Formula; Symmetry; Case; Functional; Remark; Result; measured
MgTiTa2O8; C2; neutral Ti-on-Ta antisite (8-fold site), 24-atom cell; DD-r²SCANH; -; "calculated widest gap near the Fermi level 3.598 eV; calculated gap between filled and empty levels 0.000 eV; net spin moment of the cell 1 μB; largest spin moment on one atom 0.157 μB"; -
CoRh2W(010) slab; Ama2; 9.2 Å slab; PBEsol; -; work function 4.95 eV; -
BaIr; P63/mmc; -; r²SCAN+SOC; -; density of states within about 0.4 eV of the Fermi level 1.134 states/eV per atom; -
ClEu2H3; P-3m1; -; PBEsol; -; largest spin moment on one atom 6.638 μB; -
AlCaIr2Nb; I-4m2; -; r²SCAN+rVV10; -; density of states within about 0.2 eV of the Fermi level 0.763 states/eV per atom; -
4H-SnS2; P63mc; B substituting for Sn, 1 in 8; rVV10; -; "net spin moment of the cell 1 μB; largest spin moment on one atom 0.257 μB"; -
Ta3NbMo2; P4/mmm; -; HSE06; -; calculated band gap 0.00 eV; -
Ge2LaPd; -; (001)-cut slab, thickness: approx. 9 Å; HSE06; -; calculated band gap 0.00 eV; -
SbTeTi; C2/m; neutral Ti_Te, cell size N_atoms = 30; r2SCAN; -; "mean outward shift of the defect site's first shell of neighbours 0.061 Å; largest shift of a host atom 0.149 Å"; -
CdMgTe5Zn3(11-20) slab; R3m; 6.6 Å slab; r2SCAN; -; ionization energy 5.56 eV; -
Ba3O9Ru2Zr; P63/mmc; Cl_O (next to 2 Ru), on 1 of 18 sublattice sites; r2SCAN; -; density of states within about 0.4 eV of the Fermi level 0.424 states/eV per atom; -
FePS; P21/c; Si substituting for P, 12.5% Si; GW (G0W0 from r²SCAN); -; "calculated widest gap near the Fermi level 0.301 eV; calculated gap between filled and empty levels 0.301 eV"; undoped FePS (arsenopyrite type, P21/c): band gap 0.25 eV (ceramic, thermal gap, from resistivity above 500 K, resistivity vs temperature)
PtRhSr6; P-31c; neutral V_Rh, relative to the pure elements, supercell of 32 atoms; PBEsol; -; formation energy 0.41 eV; -
Ag5BaGa2; Immm; -; r²SCAN+D4; -; formation energy -0.13 eV/atom; -
Co3La7Y; P3; -; BLYP; -; density of states within about 0.4 eV of the Fermi level 1.200 states/eV per atom; -
LiBa2AgP2; P-6m2; -; SevenNet-0+D3(BJ) (machine-learned potential); -; bulk modulus 54 GPa; -
Ti2W; I4/mmm; -; r2SCAN; -; "lattice constant a 3.225 Å; lattice constant c 9.554 Å; density 9.343 g/cm³; mean distance to the nearest neighbour 2.707 Å; shortest distance between two atoms 2.707 Å"; -
Ca2S3SeSn2; I4/mmm; -; HSE06; -; formation energy -1.31 eV/atom; -
Sc2ZrAl5; I4/mmm; neutral Zr-on-Sc antisite, 32-atom cell; r2SCAN; -; density of states within about 0.4 eV of the Fermi level 0.460 states/eV per atom; -
Pd2VZn(110) slab; P4/mmm; 7.7 Å slab; LDA; doubtful; "density of states within about 0.2 eV of the Fermi level 0.748 states/eV per atom; spin polarisation near the Fermi level 17.53 %"; -
kesterite-type Cu2ZnSnSe4; -; Re substituting for Sn, 1 in 5; PBEsol; -; "net spin moment of the cell 1.074 μB; largest spin moment on one atom 0.546 μB"; -
AlInS3; Cmc21; isolated sheet, 1-layer-thick film; HSE06+D3; -; "mean distance to the nearest neighbour 2.307 Å; height between the outermost atoms 7.131 Å; lattice constant a 3.749 Å; lattice constant b 6.133 Å"; -
CdCsInP2(100) slab; C2/m; 20.5 Å slab; PBEsol+D3; doubtful: it includes the strain energy of another functional's geometry; surface energy 0.42 J/m2; -
CoPTe(100) slab; Pmn21; 7.2 Å slab; r2SCAN; -; work function 4.82 eV; -
Cs2NiP2S6; P21/c; Rb_Cs, on 1 of 8 sublattice sites; HSE06; -; "calculated widest gap near the Fermi level 3.005 eV; calculated gap between filled and empty levels 3.005 eV; net spin moment of the cell 8 μB; largest spin moment on one atom 1.585 μB"; -
Be2GeP4Si; I-4; -; OFR2; -; formation energy -0.36 eV/atom; -
Se6TaTe2W3; P3m1; Sb_Te (next to 3 Ta), on 1 of 6 sublattice sites; LDA; doubtful: it includes the strain energy of another functional's geometry; substitution energy 0.47 eV; -
NiPt4Si3Sr2; P-4m2; Sn_Si (5-fold site), on 1 of 12 sublattice sites; r2SCAN; -; density of states within about 0.4 eV of the Fermi level 0.604 states/eV per atom; -
K2NaO4Sb; I-4; neutral V_Sb, cell size N_atoms = 32; PBEsol; -; "calculated widest gap near the Fermi level 0.720 eV; calculated gap between filled and empty levels 0.552 eV"; -
C4Hf5N(010) slab; Immm; 6.9 Å slab; r²SCAN+SOC; doubtful; work function 3.31 eV; -
LaScPd6; P4/mmm; neutral Sc-on-Pd antisite (next to 8 Pd and 4 Sc), 32-atom cell; r2SCAN; -; density of states within about 0.4 eV of the Fermi level 0.228 states/eV per atom; -
Au6Si; P4/mmm; -; HSE06; -; density of states within about 0.4 eV of the Fermi level 0.273 states/eV per atom; -